Calculations on VPt4 (#87) with DFT (r2SCAN) yield a largest spin moment within a sphere of 1.02 μB.
With DFT (r2SCAN), we obtain for RbNi(CN)2Br (#139) a field gradient Vzz (N) of -5.64 ×10²¹ V/m², a field gradient's asymmetry (N) of 0.18, a quadrupole coupling size (N) of 2.79 MHz, a highest NQR line (N) of 2.22 MHz, a field gradient Vzz (Br) of 16.4 ×10²¹ V/m² and a field gradient's asymmetry (Br) of 0.00.
Calculations on PdAuZn4 (#12) with DFT (r2SCAN) yield an interband ε2 (0.5 eV) of 33, an interband ε2 (0.75 eV) of 21, an interband ε2 (1 eV) of 24, an interband ε2 (1.25 eV) of 20, an interband ε2 (1.5 eV) of 12 and an interband ε2 (2 eV) of 11.
With r2SCAN+rVV10, we obtain for Cs4In2S5 (#2) an energy above hull of 0.0 meV/atom, a cohesive energy of 3.44 eV/atom and a density of 4.06 g/cm³.
Calculations on V2Co2Pt (#127) with DFT (r2SCAN) yield an electrons per atom (filled shells, V 3d) of 4.0, a band centre from the Fermi level (filled shells, V 3d) of -2.49 eV, an electrons per atom (filled shells, Co 3d) of 7.8, a band centre from the Fermi level (filled shells, Co 3d) of -2.46 eV, an electrons per atom (filled shells, Pt 5d) of 8.9 and a band centre from the Fermi level (filled shells, Pt 5d) of -4.21 eV.
Calculations on Ni4Ir2GaSi (#115) with DFT (r2SCAN) yield a net moment of 0.34 μB per atom.
With GW (G0W0 from r2SCAN), we obtain for TaO(PO4) (Pnma) a calculated least direct gap of 5.42 eV, a quasiparticle weight at valence top of 0.76, a quasiparticle weight at conduction bottom of 0.81, a calculated band gap with spin-orbit coupling of 5.36 eV and a calculated least direct gap with spin-orbit coupling of 5.36 eV.
Calculations on ordered K1.5Na0.5Te (#72) with r2SCAN+rVV10 yield a volume of 37.8 Å³ per atom.
With r2SCAN shifted to the HSE06 gap, we obtain for As2Te2O9 (#9) an onset of direct absorption at 1 per μm of 4.67 eV, a calculated onset above band gap of 0.21 eV, an onset of direct absorption at 10 per μm of 4.91 eV, a direct absorption at 589 nm of 0.00 per μm and an efficiency of an ideal solar cell 0.5 μm thick by direct absorption of 0.0 %.
With DFT (r2SCAN), we obtain for Cu3FeS4 (P-43m) an elastic constant (C11) of 80.6 GPa, an elastic constant (C12) of 25.3 GPa and an elastic constant (C44) of 20.6 GPa.
With DFT (r2SCAN), we obtain for WNi9Ga2 (#123) an electrons per atom (filled shells, Ga 4p) of 2.5 and a band centre from the Fermi level (filled shells, Ga 4p) of -4.39 eV.
With DFT (r2SCAN), we obtain for MgCuAg2 (#225) an electrons per atom (filled shells, Cu 3d) of 9.8, a band centre from the Fermi level (filled shells, Cu 3d) of -2.56 eV, an electrons per atom (filled shells, Ag 4d) of 9.9 and a band centre from the Fermi level (filled shells, Ag 4d) of -5.31 eV.
Calculations on Rb2CdHf3O8 (R3m) with DFT (r2SCAN) yield a volume of 17.8 Å³ per atom.
Calculations on clinopyroxene CaFeGe2O6 with r2SCAN+U yield a volume of 12.2 Å³ per atom.
Calculations on Ce6Ru2Pb (#12) with DFT (r2SCAN) yield a calculated band gap of 0.00 eV.
With DFT (r2SCAN), we obtain for HfNiCuAl (#164) a calculated band gap of 0.00 eV.